Computed values

With RPBE on r²SCAN geometries, we obtain for Sb substituting for Cu in amorphous Cu50Ta50 (mean over sites) (remark: not checked against measurements; a learned potential made the glass; only 1 site gave a value; sites were chosen for an easy hop of the host's atom) an attractive interaction energy with a neighbouring Cu vacancy (negative if repulsive) of 0.15 eV and an E_m into a neighbouring V_Cu of 1.04 eV. With r²SCAN-D4//ωB97X-D3(BJ), we obtain for the gas-phase dissociation SbCl3(NMe3) → SbCl3 + NMe3 (remark: not checked against measurements) a BDE at 0 K of 0.63 eV. With RPBE//r²SCAN+rVV10, we obtain for the etch step (*N)2(*NH)SiH + HF(g) → (*N)2SiHF···*NH2 (HF adding across the Si-N back bond (to *NH)) on β-Si3N4(0001) at 6.0 Si-H/nm² plus 6.0 NH/nm² (1.50 nm² cell) (remark: r2SCAN+rVV10 missed its lab check on barriers) an activation energy E_a with respect to the adsorbed reactant state of 1.16 eV, a TS energy relative to isolated reactants of 1.03 eV and an energy barrier for the reverse reaction of 0.61 eV. Calculations on a Ga atom (bonded to 4 O at 1.79 to 1.90 Å) in a-InGaZnO (In:Ga:Zn = 1:3:2) (defect-free, quenched sample 8) with HSE06 on r²SCAN geometries (remark: such values missed their lab check; a learned potential made the glass) yield a ⁷¹Ga quadrupole coupling constant (C_Q) of -22.4 MHz. Calculations on the recoil ejection of C from the surface of (0001) facet of a graphite crystal (kick along the outward normal to the C atom, which has 3 C-C bonds to the surface and is outermost, 1.30 nm² cell at 0 K) with r²SCAN+rVV10 on r²SCAN geometries (remark: the same calculation in r2SCAN missed its lab check on differences between elements' cohesive energies) yield an energy to remove a neutral C atom to infinity without relaxation of 16.26 eV. With rev-vdW-DF2, we obtain for the reaction Ni(CH2CHCH2)(Cp)* → Ni(CH2CHCH)(Cp)* + H* on Ni/Si-terminated NiSi(111) precovered with 4.3 I per nm² (1.16 nm² cell) (remark: the layer rearranges into a higher form than its reference, and a lower one may exist) a breaking C-H bond distance at the TS of 1.84 angstrom, a magnitude of the TS imaginary frequency with the slab atoms held fixed of 300 1/cm, a q_Bader(ads) at the TS of -0.46 e and a ZPE(TS) − ZPE(reactant state) of -0.19 eV. With transition-state theory on RPBE with r²SCAN+rVV10's prefactor, we obtain for an isolated Mg adatom at a close-packed step edge of Au(100) (remark: the same calculation in r2SCAN+rVV10 missed its lab check on barriers; the prefactor is assumed, and may be tenfold off; only a scale, as the barrier is under 3 kT) a frequency per pathway of exchange descent at the step edge at 250 °C of 3.8e+11 s⁻¹ and a frequency per pathway of exchange descent at the step edge at 400 °C of 7.1e+11 s⁻¹. With binary-encounter-Bethe (BEB) theory on G0W0 levels//ωB97X-D3(BJ), we obtain for gaseous V(SH)2 (name: bis(sulfanyl)vanadium) (remark: not checked against measurements) an electron-impact TICS at 70 eV of 12.9 Å², an electron-impact TICS at 100 eV of 12.2 Å², an electron-impact TICS at 200 eV of 9.40 Å², an electron-impact TICS at 500 eV of 5.43 Å² and an electron-impact TICS at 1000 eV of 3.28 Å². With ωB97X-D3(BJ), we obtain for the transition state of the gas-phase abstraction W(CH3)6 + NH2 → W(CH2)(CH3)5 + NH3 (doublet path) a length of the breaking C–H bond of 1.28 angstrom, a bond order (Mayer) of the C–H bond undergoing cleavage of 0.59, a distance between the N and H atoms of the bond being made of 1.34 angstrom and a MBO of the forming N–H bond of 0.47. Calculations on O-site S adjacent to Si-site Zr in alpha-quartz SiO2 (in its lowest form at each charge) with DD-r²SCAN (remark: not checked against measurements) yield a (1+/0) charge transition level above the VBM of 4.03 eV, a shift per unit pressure of the (+1/0) defect level measured from the valence band edge, E_T − E_V of 93 meV/GPa and a d[E_C − ε(+1/0)]/dP of 36 meV/GPa. With r2SCAN, we obtain for MoSi2 (P6_222, #180) (C40 structure, in shear on (0001) along [-12-10], other stresses relaxed) (remark: treated as a metal, though r2SCAN gives it a small gap) a separation of the molybdenum–silicon neighbours most extended by the load when sheared to 0% strain of 2.567 angstrom, a separation of the molybdenum–silicon neighbours most extended by the load when sheared to 1.4% strain of 2.578 angstrom, a separation of the molybdenum–silicon neighbours most extended by the load when sheared to 3.5% strain of 2.596 angstrom, a separation of the molybdenum–silicon neighbours most extended by the load when sheared to 7% strain of 2.630 angstrom, a separation of the molybdenum–silicon neighbours most extended by the load when sheared to 10.5% strain of 2.668 angstrom and a separation of the molybdenum–silicon neighbours most extended by the load when sheared to 14% strain of 2.711 angstrom. With r2SCAN, we obtain for F on O's site in amorphous InGaZnO4 (cooled at 3 K/ps) (at an O site originally bonded to Ga at 1.90 Å, Zn at 1.92 Å, Zn at 2.01 Å, In at 2.30 Å, Fermi level at the conduction band minimum, against ½F2 and ½O2) (remark: a learned potential made the glass; not checked against measurements; one site in one model; includes a lasting rearrangement of the glass) an E_f (q = +1) of -0.86 eV.